{"compound": "tetragonal Cs2WClBr5", "space_group": "I4mm", "system": "substitutional potassium on the cesium site (K_{Cs}), 1/8 substitution", "method": "hybrid DFT (HSE06)", "remark": "doubtful: it relaxed to a cell whose proportions differ from the given one's by over 8%", "average DOS within approximately ±0.4 eV of the Fermi level [states/eV per atom]": 0.171}
{"compound": "orthorhombic WTiC2", "space_group": "Pmm2", "system": "neutral antisite titanium on the tungsten sublattice (Ti_{W}), calculated in a cell of 32 atoms", "method": "HSEsol", "average DOS within approximately ±0.4 eV of the Fermi level [states/eV per atom]": 0.476}
{"compound": "tetragonal Ca2Ru2O7", "space_group": "I41/amd", "method": "DFT (PBEsol)", "average DOS within approximately ±0.4 eV of the Fermi level [states/eV per atom]": 0.654}
{"compound": "trigonal Fe3Co3Ni4", "space_group": "P3m1", "system": "substitutional copper on the nickel site (Cu_{Ni}) (next to 3 Fe and 9 Ni), doped with 6.25% copper", "method": "HLE17", "average DOS within approximately ±0.4 eV of the Fermi level [states/eV per atom]": 0.880, "spin polarization near the Fermi level [%]": -74.26, "highest spin magnetic moment among all atomic sites [Bohr magnetons]": 2.789}
{"compound": "CaPt4Ag", "space_group": "F-43m", "system": "neutral Ag-on-Pt antisite, 24-atom cell", "method": "BEEF-vdW", "average DOS within approximately ±0.4 eV of the Fermi level [states/eV per atom]": 0.552}
{"compound": "AlB2-type TiB2", "space_group": "P6/mmm", "system": "P substituting for B, 1 in 16", "method": "DFT (PBEsol)", "average DOS within approximately ±0.4 eV of the Fermi level [states/eV per atom]": 0.226}
{"compound": "hexagonal Ti2Pt3Pd3", "space_group": "P63/mmc", "system": "neutral antisite platinum on the palladium sublattice (Pt_{Pd}), calculated in a cell of 48 atoms", "method": "vdW-DF2", "average DOS within approximately ±0.4 eV of the Fermi level [states/eV per atom]": 0.477}
{"compound": "cubic PtCu3Al4", "space_group": "Im-3m", "method": "DFT (r2SCAN)", "average DOS within approximately ±0.4 eV of the Fermi level [states/eV per atom]": 0.203}
{"compound": "A15 V3Al", "system": "substitutional titanium on the aluminum site (Ti_{Al}), 1/8 substitution", "method": "DFT (r2SCAN)", "average DOS within approximately ±0.4 eV of the Fermi level [states/eV per atom]": 1.192, "spin polarization near the Fermi level [%]": -10.62, "highest spin magnetic moment among all atomic sites [Bohr magnetons]": 0.416}
{"compound": "tetragonal TiCo2Al2", "space_group": "I4/mmm", "method": "rev-vdW-DF2", "average DOS within approximately ±0.4 eV of the Fermi level [states/eV per atom]": 0.968, "spin polarization near the Fermi level [%]": -30.33, "highest spin magnetic moment among all atomic sites [Bohr magnetons]": 1.232}
{"compound": "orthorhombic Mo4NiCuAl10", "space_group": "Pmmm", "system": "neutral antisite molybdenum on the aluminum sublattice (Mo_{Al}) (next to 8 Al and 4 Mo), calculated in a cell of 32 atoms", "method": "hybrid DFT (HSE06)", "average DOS within approximately ±0.4 eV of the Fermi level [states/eV per atom]": 0.226}
{"compound": "orthorhombic Cr3C2 (chrome carbide)", "space_group": "Cmcm", "system": "substitutional indium on the chromium site (In_{Cr}) (site 1 of 2), 1/18 substitution", "method": "DFT (PBEsol)", "average DOS within approximately ±0.4 eV of the Fermi level [states/eV per atom]": 0.733}
{"compound": "rhombohedral V7Al", "space_group": "R-3m", "system": "substitutional thallium on the aluminum site (Tl_{Al}), 1/4 substitution", "method": "r2SCAN+SOC", "average DOS within approximately ±0.4 eV of the Fermi level [states/eV per atom]": 1.195}
{"compound": "tetragonal W2RuPt", "space_group": "I4/mmm", "method": "OFR2", "average DOS within approximately ±0.4 eV of the Fermi level [states/eV per atom]": 0.502}
{"compound": "monoclinic ordered Ta0.2Nb0.8N", "space_group": "Cm", "method": "optB88-vdW", "average DOS within approximately ±0.4 eV of the Fermi level [states/eV per atom]": 0.147}
{"compound": "monoclinic MoInO4", "space_group": "C2/c", "method": "SCAN+rVV10", "average DOS within approximately ±0.4 eV of the Fermi level [states/eV per atom]": 0.407}
{"compound": "trigonal Mg6La2Si3", "space_group": "P31m", "system": "neutral missing magnesium atom (v_{Mg}) (7-fold site), calculated in a cell of 66 atoms", "method": "hybrid DFT (HSE06)", "remark": "doubtful", "average DOS within approximately ±0.4 eV of the Fermi level [states/eV per atom]": 0.239}
{"compound": "trigonal HfZrCSb", "space_group": "P-3m1", "system": "neutral carbon interstitial (C_{i}), calculated in a cell of 32 atoms", "method": "vdW-DF-cx", "average DOS within approximately ±0.4 eV of the Fermi level [states/eV per atom]": 0.440}
{"compound": "SrRh2Ga2", "space_group": "I4/mmm", "system": "neutral N interstitial, 25-atom cell", "method": "DFT (r2SCAN)", "average DOS within approximately ±0.4 eV of the Fermi level [states/eV per atom]": 0.224}
{"compound": "trigonal Sr2Au3Ga6", "space_group": "P31m", "system": "neutral gold interstitial (Au_{i}), calculated in a cell of 33 atoms", "method": "DFT (PBEsol)", "average DOS within approximately ±0.4 eV of the Fermi level [states/eV per atom]": 0.403}
{"compound": "CrFe2AlC", "space_group": "P4/mmm", "method": "r2SCAN+rVV10", "average DOS within approximately ±0.4 eV of the Fermi level [states/eV per atom]": 0.702, "spin polarization near the Fermi level [%]": -39.72, "highest spin magnetic moment among all atomic sites [Bohr magnetons]": 2.031}
{"compound": "D022 TaAl3", "space_group": "I4/mmm", "system": "Ti substituting for Al (site 1 of 2), 1 in 27", "method": "DFT (PBEsol)", "average DOS within approximately ±0.4 eV of the Fermi level [states/eV per atom]": 0.259}
{"compound": "tetragonal Zr2Pt9Sn", "space_group": "P4/mmm", "method": "hybrid DFT (HSE06)", "average DOS within approximately ±0.4 eV of the Fermi level [states/eV per atom]": 0.174}
{"compound": "trigonal W2Si", "space_group": "P-31m", "method": "TPSS", "average DOS within approximately ±0.4 eV of the Fermi level [states/eV per atom]": 0.436}